First-principles data

Q: What does GGA-PBEsol give for interstitial H at the Σ5 (210)[001] symmetric tilt grain boundary in diamond-cubic Si (charge 0, one solute atom per 0.99 nm²) (remark: not checked against measurements)?
A: The segregation energy from an interstitial site in bulk Si (negative if bound) (most stable site) is -0.29 eV.